Simulation summary

crystal, symmetry, case, method, remark, result
a C vacancy near the interface of nitrided SiO2 on the polar faces of 4H-SiC, -, "0.8 Å into the 4H-SiC from interface 2, the C face, (000-1), of 4H-SiC against nitrided SiO2, at a site bonded to 1 O + 3 Si", HSE06, one site in one model, "net spin moment, q = -1 1 Bohr magnetons; shortest distance between neighbouring atoms across the vacancy, O-Si, charge state -1 1.66 Å; maximum on-site spin moment from Hirshfeld partitioning, on Si, charge state -1 0.24 Bohr magnetons"
"Si-substituted AlN (P63mc, Al-site dopant fraction 1.39%, dopant density 6.7×10²⁰ cm⁻³)", -, "periodic array of neutral dopants, at the undoped r2SCAN lattice, site symmetry m, no spin-orbit coupling", TASK on r2SCAN geometries, "not checked against measurements; another form is close in energy, and other methods may prefer it", impurity scattering potential for electrons (rms matrix element times cell volume) at q = 0.42 Å⁻¹ and 0.50 eV from the conduction band edge 50 eV Å³
C, Fd-3m, "Mo on C's site, charge -1, spin 1/2, about D2d symmetry, nucleus: Mo with 12 C at 1.86 to 2.59 Å, part of the defect and with the most spin", r2SCAN on HSE06 geometries, "transition-metal guests' couplings missed their lab check; the orbital term is left out, and may be large", ⁹⁵Mo Fermi contact coupling 37.3 MHz; molybdenum-95 axial hyperfine coupling b (A∥ = a + 2b) -19.9 MHz
diffusion of the pair of substitutional Zn and a vacancy on Al sites along the Σ5 (310)[001] symmetric tilt grain boundary in CsCl-type IrAl, -, -, r2SCAN, not checked against measurements, defect segregation energy with respect to bulk IrAl (negative = bound) 0.45 eV
amorphous In-Zn mixed oxide with a molar In-to-Zn ratio of 1:2, -, "Zn atom (neighbours O at 1.98, 1.99 and 2.01 Å; H at 1.76 Å; nearest metal Zn at 2.96 Å; 1.76 Å from the defect) at an O vacancy holding two H (charge +2; as one H on metal and a hydroxyl; the missing O was bonded to 1 In and 3 Zn; nearest metals Zn at 1.9 Å, Zn at 2.0 Å, In at 2.2 Å, Zn at 2.2 Å and Zn at 2.8 Å)", HSE06 on r2SCAN geometries, such values missed their lab check; a learned potential made the glass, ⁶⁷Zn NMR quadrupolar coupling parameter C_Q -17.4 MHz; EFG asymmetry parameter η 0.67
aqueous cleavage of the Si-Si bond of SiH(OSiH3)(SiH3)-SiH3 (a cluster model of silicon's native oxide) by acid hydrolysis with H3O⁺, -, "3 further explicit waters, etchant at 1 mol/L, an alternative to the lowest path found, associative path", PBE0-D3(BJ)/SMD//B3LYP-D4, "this method missed its lab check; probably too high, as the hydronium must stay beside the bond", activation free energy at 25 °C (largest rise from the reactants or any earlier minimum) 171.5 kJ/mol
amorphous In-Zn mixed oxide with a molar In-to-Zn ratio of 5:1, -, "In atom (bonded to 6 O; 3.51 Å from the defect) at interstitial H (charge -1; as a hydroxyl; nearest metals Zn at 2.6 Å, In at 2.6 Å, In at 2.7 Å, In at 2.8 Å and In at 2.8 Å)", r2SCAN, "not checked against measurements; a learned potential made the glass; it may ionize in a larger cell; metals trap two of the electrons, and in HSE06 such forms are almost never as stable as charge +1; includes a lasting rearrangement of the glass; without the cell's charged background, about 0.2 eV higher per unit of positive charge; with the core hole its sign may differ", initial-state In 1s core-level binding energy shift relative to the In average in the defect-free film -0.32 eV; initial-state indium 1s core-electron binding energy minus that of the same atom without the defect 0.01 eV
ScAl7N8, Cm, "interstitial As, an ordered alloy, in the growth that favours it most, with chemical potentials relative to the elements of 0 eV for As", r2SCAN with HSE06 band edges, a lower state may be missing; not converged with the cell's size; not checked against measurements, E_form at the VBM (q = -1) 10.45 eV